RPBE//r2SCAN+rVV10 predicts that the etch reaction PbF2(s) + 2 HI(g) → PbI2(g) + 2 HF(g) of bulk solid PbF2 (Fm-3m) (remark: only r2SCAN+rVV10 has a lab check's verdict) has an overall reaction energy per removed atom of 0.11 eV. PBE0-D3(BJ)/SMD//B3LYP-D4 predicts that the Si(OH)3(OIn(OH)2(H2O)) → P(O)(OH)2(OIn(OH)2(H2O)) step in water (consuming H3PO4 and releasing Si(OH)4) (1 M undissociated species in pure water, implicit solvent only) (remark: checked against only a few measurements) has a Gibbs free energy of reaction at 25 °C of -33.2 kJ/mol. HSE06 on r2SCAN geometries predicts that an H atom (neighbours In at 2.02 Å (which has 4 O), In at 2.04 Å (4 O), In at 2.33 Å (5 O); nearest O at 2.53 and 2.58 Å) at an O vacancy holding one H (charge +1; as H on metal; the missing O was bonded to 4 In; nearest metals In at 2.1 Å, In at 2.3 Å, In at 2.3 Å, In at 2.5 Å and In at 3.1 Å) in amorphous indium gallium zinc oxide with an atomic ratio of In:Ga:Zn = 3:1:1 (remark: such values missed their lab check, which had only other elements; a learned potential made the glass) has a ²H NMR quadrupolar coupling parameter C_Q of -0.024 MHz and a quadrupolar asymmetry of 0.84. r2SCAN+rVV10 predicts that the O_Se defect in rock salt PbSe has a dNN(O–Pb) at q = 0 of 2.31 Å and a displacement of O from the lattice site in charge state 0 of 0.74 Å. r2SCAN ΔSCF on r2SCAN+rVV10 geometries gives an O atom (bonded to Mo; accepting an H bond from O; one of 2 alike) of intact adsorbed MoO2Cl2 on Ge(100)-(2×1) with every dimer capped by one OH and one H, the OH groups aligned on one side of the row (adsorbed at an areal density of 0.78/nm²) (remark: not checked against measurements) an initial-state component of the O 1s binding energy shift with respect to O bound to Mo in gaseous MoO2Cl2 of -0.64 eV. r2SCAN on HSE06 geometries predicts that the Zr_Hf–N_O center in monoclinic HfO2 (charge +2, spin 1/2, on the O site with 3 Hf at a mean 2.08 Å, about C1 symmetry, nucleus: Hf with 6 O at 2.05 to 2.23 Å and 1 N at 2.24 Å, 2.24 Å from the atom with the most spin) (remark: the isotropic part lacks core polarization) has an isotropic component of the ¹⁷⁷Hf hyperfine tensor of -17.3 MHz and a ¹⁷⁷Hf dipolar HFC A_dip (A∥ = A_iso + 2A_dip) of -0.85 MHz. r2SCAN ΔSCF on r2SCAN+rVV10 geometries gives an N atom (in H3N2; bonded to 2 H and N, and to Ti of the surface) of the adsorbed product of the step N2H4 → NHNH2* + H* (N2H4 dissociates at a bond to H) on pristine titanium (0001) substrate (adsorbed at an areal density of 0.84/nm²) (remark: not checked against measurements; the product may have lower forms) a vacuum-referenced N 1s binding-energy shift (work function of the adsorbate-free surface added) vs. gas-phase N2H4 (N bonded to 2 H and N) of -0.86 eV, a N 1s BE shift due to initial-state effects (reference: N attached to 2 H and one other N in an isolated N2H4 molecule, after addition of the work function of the surface without adsorbate) of 2.85 eV and a core-hole relaxation part of the work-function-corrected ΔEB(N 1s) w.r.t. N attached to 2 H and N in gas-phase N2H4 (adsorbate-free surface's φ added) of -3.71 eV. RPBE//rev-vdW-DF2 gives SiH3Cl adsorbed on Si-terminated tetragonal MoSi2(112) precovered with 1.8 C6H6 per nm² (in-plane cell area 1.65 nm²) (remark: the same calculation in rev-vdW-DF2 missed its lab check on clean surfaces; the clean surface's cell may differ in width) a change in adsorption energy relative to the clean surface (positive = weaker binding) of 0.06 eV. DD-PBE0 on HSE06 geometries predicts that the Y_Zr–Y_Zr center in ZrHfO4 (Pc, no. 7) (polar orthorhombic phase, Hf and Zr in alternate (001) planes, charge -1, spin 1/2, about C1 symmetry, nucleus: Y with 7 O at 2.16 to 2.35 Å, part of the defect, 4.43 Å from the atom with the most spin) (remark: this charge is never the stable one; the isotropic part lacks core polarization) has a ⁸⁹Y isotropic hyperfine coupling constant of -0.47 MHz and a ⁸⁹Y dipolar hyperfine coupling constant T (A∥ = A_iso + 2T) of -0.15 MHz. RPBE on r2SCAN+rVV10 geometries predicts that a wurtzite-phase Al0.67Sc0.33N (0001) layer between two grounded Rh-terminated RhAl (001) contacts (8 cation planes thick, ordered alloy with zigzag chains of the rarer cation, CsCl-type RhAl strained to fit the film, abrupt single-domain model, polarized from bottom to top, with one N moved from the film's outermost layer into the electrode at the bottom interface, one per 83 Å², neutral cell) (remark: not checked against measurements; the electrode is strained by up to 5.3%) has a reaction energy for nitrogen transfer from the film into the electrode of 3.53 eV. harmonic transition-state theory on optB88-vdW//rev-vdW-DF2 gives the ALD surface step MoO2Br2* + Al* → MoO2Br* + AlBr* on Mo(321) with 5.4 nm⁻² of preadsorbed Al (in-plane cell area 1.11 nm²) (remark: the same calculation in rev-vdW-DF2 missed its lab check on clean surfaces' barriers; it may split as it lands; may be too fast, as any rise to the separated fragments isn't counted) a log10(kf/s⁻¹) at 200 °C, per site at unit coverages of 9.6, a log10(kf/s⁻¹) at 300 °C, per site at unit coverages of 10.1 and a log10(kf/s⁻¹) at 400 °C, per site at unit coverages of 10.5. r2SCAN on HSE06 geometries predicts that Cu on Zn's site next to Si on Zn's site in wurtzite ZnO (P63mc) (charge +2, spin 1/2, about C1 symmetry, nucleus: Si with 4 O at 1.64 to 1.67 Å, part of the defect, 3.54 Å from the atom with the most spin) (remark: the isotropic part lacks core polarization) has an isotropic hyperfine interaction with the ²⁹Si nucleus of 0.52 MHz and an axial component b of the ²⁹Si hyperfine tensor (A∥ = a + 2b) of -0.28 MHz. PBEsol on r2SCAN geometries predicts that substitutional phosphorus on an tantalum site in a-Ta4N (mean value over the sites sampled) (remark: not checked against measurements; a learned potential made the glass; some hops differ from the host atom's; some hops don't start from their lowest state; sites were chosen for an easy hop of the host's atom) has a binding energy to a neighboring Ta vacancy (positive = attractive) of -0.54 eV. RPBE gives NbN (Fm-3m) (under a constant hydrostatic pressure of 8 GPa, in tension along [100], other stresses relaxed, stress and strain counted from the hydrostatic state) (remark: in r2SCAN the structure is unstable, or nearly so, even before it's strained) a true axial stress σt under 1% tensile strain of 6.15 GPa, a true axial stress σt under 2.5% tensile strain of 13.6 GPa, a true axial stress σt under 5% tensile strain of 22.4 GPa, a true axial stress σt under 7.5% tensile strain of 27.3 GPa, a true axial stress σt under 10% tensile strain of 30.1 GPa and a true axial stress σt under 12.5% tensile strain of 31.1 GPa. r2SCAN on HSE06 geometries predicts that the C_O–C_O center in sapphire (Al2O3) (charge -1, spin 1/2, about C1 symmetry, nucleus: O with 4 Al at 1.83 to 2.10 Å, 3.56 Å from the atom with the most spin) (remark: the sign means little, as η is near 1) has a ¹⁷O nuclear quadrupole coupling e²Qq/h of -1.86 MHz. r2SCAN molecular dynamics gives one impact of a neutral 25 eV Ne atom on (100)-oriented Si slab with a 2×1 reconstruction and every dimer atom singly terminated by H (incident along the surface normal, on a trajectory passing 1.92 Å from the Si atom 1.2 Å below the top and 0.14 Å from the Si atom 2.5 Å below the top, substrate at 0 K, depth measured down from the topmost host atom, negative above it) (remark: one trajectory, not a mean) a ΔPE at 0.8 fs of -0.01 eV, a ΔPE at 5 fs of 0.00 eV, a ΔPE at 9.2 fs of 0.09 eV, a ΔPE at 13.5 fs of 0.59 eV, a ΔPE at 17.8 fs of 2.59 eV and a ΔPE at 22.4 fs of 7.88 eV. rev-vdW-DF2 gives the reaction SiHCl3* → SiCl3* + H* on Si-terminated IrSi(011) (axes b < a < c) precovered with 2.5 CH2CHCH2 per nm² (in-plane cell area 1.57 nm²) (remark: this method missed its lab check on clean surfaces' barriers; the saddle has no imaginary mode on a rigid slab) an activation energy from the adsorbed reactant of 0.81 eV, an apparent activation energy relative to the gas-phase reactant of 0.42 eV and a TS energy shift, covered minus clean surface, gas-referenced of 0.85 eV. r2SCAN predicts that the Hf_La–Ge_La center in hexagonal La2O3 (charge state +2) has a QTAIM charge of a single O atom 3.8 Å away from the defect centre of -1.40 e, a mean Bader charge on 2 O atoms at 4.4 Å from the defect centre of -1.39 e and a QTAIM charge of a single O atom 5.2 Å away from the defect centre of -1.40 e. r2SCAN predicts that an O atom (bonded to 1 In and 3 Zn; 3.04 Å from the defect) at interstitial H (charge -1; as a hydroxyl; nearest metals Zn at 2.3 Å, Zn at 2.5 Å, In at 2.6 Å, In at 2.6 Å and In at 2.8 Å) in amorphous indium-zinc oxide (1:2 In:Zn) (remark: such values missed their lab check; a learned potential made the glass; it may ionize in a larger cell; metals trap two of the electrons, and in HSE06 such forms are almost never as stable as charge +1; includes a lasting rearrangement of the glass) has a ¹⁷O quadrupole coupling constant (C_Q) of -1.94 MHz and a quadrupolar asymmetry of 0.58. rev-vdW-DF2//r2SCAN+rVV10 predicts that ZnEt2 adsorbed on GaN(10-10), with one NH2 on each top Ga and one H on each top N (intact molecule, surface coverage 1.01 nm^-2) (remark: not checked against measurements) has an adsorption energy E_ads (negative = exothermic) of -0.50 eV. TASK on r2SCAN geometries predicts that In-site-doped InP (F-43m) with 6.1×10²⁰ Mn atoms per cm³ (3.12% of that sublattice) (dopants neutral and periodically arranged, cell fixed at undoped r2SCAN+rVV10, Wyckoff site symmetry -43m, no SOC) (remark: not checked against measurements) has a minority-channel Mn d-level centroid in the conduction band, E − E_VBM of 2.75 eV, a bottom of the minority-spin Mn d level in the conduction band above the valence band edge of 2.52 eV, a top of the spin-minority Mn d states lying in the conduction band relative to the valence band maximum of 3.47 eV, an occupancy of the minority-spin Mn d level in the conduction band of 0.0 % and a Mn weight of the minority-spin Mn d level in the CB of 46 %. DD-RSH-CAM predicts that the K_Ga defect in GaP has a double acceptor level (-/2-) above Ev of 1.30 eV and a double acceptor level (-/2-) below Ec of 1.02 eV. rev-vdW-DF2 predicts that H* on Rh(211) with 3.7 pre-adsorbed Si* per nm² (in-plane cell area 1.07 nm²) has a q_ads (Bader) of -0.16 e, an adsorbate-induced work function change of 0.00 eV and a top harmonic vibrational frequency of the adsorbed species of 1108 cm⁻¹. HISS predicts that N vacancy close to the Si(001)/Si2N2O interface (at a depth of 3.3 Å in amorphous Si2N2O from interface 1, 3-fold coordinated by Si) (remark: one site in one model; the same calculation in HSE06 missed its lab check) has an effective correlation energy U_eff at charge state 0 of 0.63 eV. LAK on r2SCAN geometries gives a Zn atom (bonded to 4 O; to 5 O without the defect; 3.97 Å from the defect) at interstitial H (charge -1; as H on metal; nearest metals Ga at 1.6 Å, Zn at 1.7 Å, Zn at 2.7 Å, Ga at 2.7 Å and Ga at 3.2 Å) in amorphous gallium-zinc oxide (1:1 Ga:Zn) (remark: such values missed their lab check; a learned potential made the glass; usually not the lowest form at this charge; includes a lasting rearrangement of the glass) a nuclear quadrupole coupling constant C_Q of ⁶⁷Zn of 15.0 MHz. TASK on r2SCAN+rVV10 geometries predicts that 2H-MoTe2 (P63/mmc) with a substitutional F_Te density of 2.6×10²⁰ cm⁻³ (1% of the Te sublattice) (no SOC, bulk layered, periodic neutral dopants at the undoped r2SCAN+rVV10 lattice constants, m site) (remark: not checked against measurements; another form is close in energy, and other methods may prefer it; one dopant per cell can't show mixed charge states) has a free-carrier-to-dopant ratio n_free/N_dop (carriers in host bands) of 0.00. optB86b-vdW predicts that a 4-layer stack of WSi2N4 in AbBcBbA CaAbAaC AbBcBbA BcCaCcB stacking (site order: bottom to top, uppercase = anion) (remark: not checked against measurements) has a VBM energy with the top-side vacuum level set to zero of -5.001 eV and a conduction band edge Ec relative to the vacuum level on the upper side of -3.233 eV. HSE06 gives the V_O–Al_Y center in cubic Y2O3 (lowest-energy structure taken separately for each charge) (remark: not checked against measurements) a relaxation volume in charge state 0 of -8.2 Å³, a (dE_f/dε_∥)_min over orientations, (001) biaxial strain, tension positive, q = 0 of 40 meV/%, a largest (most positive or least negative) strain derivative of the formation energy among defect orientations, (001) biaxial tension, q = 0 of 98 meV/%, a strain derivative of the defect formation energy for uniaxial stress along [110] (tensile strain positive), charge state 0, minimum over defect orientations of 9 meV/% and a strain derivative of the defect formation energy for uniaxial stress along [110] (tensile strain positive), charge state 0, maximum over defect orientations of 57 meV/%. r2SCAN gives an H atom (neighbours Ga at 1.54 Å (which has 4 O); nearest O at 2.34 and 2.38 Å) at an O vacancy holding one H (charge -1; as H on metal; the missing O was bonded to 1 In and 2 Ga; nearest metals Ga at 1.5 Å, In at 1.6 Å, Ga at 2.3 Å, Ga at 3.3 Å and In at 3.4 Å) in amorphous indium-gallium oxide (1:2 In:Ga) (remark: such values missed their lab check, which had only other elements; a learned potential made the glass; metals trap two of the electrons, and in HSE06 such forms are almost never as stable as charge +1) a ²H NMR quadrupolar coupling parameter C_Q of 0.073 MHz and a quadrupolar asymmetry of 0.10. HSE06 ΔSCF on r2SCAN+rVV10 geometries gives a Ge atom (in GeH2; bonded to 2 H, and to 2 O of the surface) of the adsorbed product of the step O-H* + O-GeH3* → (O)2GeH2* + H2 (earlier: Ge2H6 binds at O-H and loses GeH3 as GeH4; GeH3 = germyl) on amorphous SiO2 surface with OH at an areal density of 4.1 nm⁻² (adsorbed at an areal density of 0.69/nm²) (remark: its lab check passed, but had no case like this; one small patch, and a learned potential made the glass; the surface is metastable, as it has a lower form; a 3p hole stands in for the 3d one; the product may have lower forms) an EB(Ge 3d5/2) (adsorbate-free surface E_vac = 0, calibrated to one experimental line) of 37.90 eV. DLPNO-CCSD(T)/CBS//B3LYP-D4 plus ωB97M-V/SMD solvation predicts that the reaction of HOCl with GeH(OH)(SiH3)2 in water to give HCl and GeH(OH)(SiH3)(OSiH3) (1 M undissociated species in pure water, implicit solvent only) (remark: checked against only a few measurements) has a Gibbs free energy of reaction at 25 °C of -363.8 kJ/mol. DD-PBE0 on HSE06 geometries predicts that the Cr_Ti defect in rutile TiO2 (charge 0, spin 1, about C2 symmetry, nucleus: Ti with 6 O at 1.85 to 2.09 Å, 3.55 Å from the atom with the most spin, mean of 2 alike) (remark: not checked against measurements) has a ⁴⁷Ti QCC of -22.0 MHz.